When Hf3Re2Au in P4/mmm is calculated with r2SCAN, the shear modulus is 72 GPa and the Young's modulus (Y) is 191 GPa.

When wurtzite-stannite Cu2CdSiS4 is calculated with r²SCAN+rVV10, the bulk modulus K is 84 GPa.

We ran r²SCAN, harmonic on Ti3PdC2 in P63/mmc, #194 (element: Pd, at: M) and found that its RMS displacement of Pd along one axis at 0 K (r2SCAN) is 0.0408 Å and its RMS displacement of Pd along one axis at 298 K (r2SCAN) is 0.091 Å.

We ran r²SCAN+rVV10 on half-Heusler zirconium nickel tin in F-43m, #216 and found that its lattice contribution to the thermal conductivity at 300 K, maximized over direction (Boltzmann equation, r2SCAN functional) is 18.45 W/mK and its relative increase in κph at T = 300 K with all elements monoisotopic (r²SCAN including dispersion forces) is 11.34 %.